1. a 2-atom Ta cluster on W(110), with half a layer of O in threefold hollows (2×1), lowest form found, including any reaction with the surface: RPBE (remark: the same calculation in r2SCAN+rVV10 missed its lab check; it reacts with the surface, and a lower structure may well be missing) average adatom–adatom binding energy per atom of the cluster, isolated-adatom reference (positive = attractive) 1.01 eV, E/atom above the bulk metal 0.06 eV, average binding energy per atom of the supported cluster, free-atom reference (positive = bound) 7.42 eV
2. a 3-atom Nb cluster on bare InP(110), lowest form found, including any reaction with the surface: r2SCAN+rVV10 (remark: this method missed its lab check; may include a change of the surface itself; an atom lies within the surface; it reacts with the surface, and a lower structure may well be missing) average adatom–adatom binding energy per atom of the cluster, isolated-adatom reference (positive = attractive) 0.40 eV